Simulation summary

1. α-cristobalite SiO2(101) surface with 4.9 single silanol groups per nm², band of the Hf-Cl stretch of Cl bonded to Hf (one mode per cell) at the reacting site before the step O-HfCl2(OH)* + H2O → O-HfCl(OH)2* + HCl (earlier: HfCl4 binds at O-H and loses Cl as HCl, then H2O replaces the grafted group's Cl with OH, releasing HCl), in-plane cell area of 1.6 nm²: r2SCAN+rVV10 (remark: not checked against measurements; less sure, as it couples to atoms that were held) infrared intensity (per cell, field normal to the surface) 39 km/mol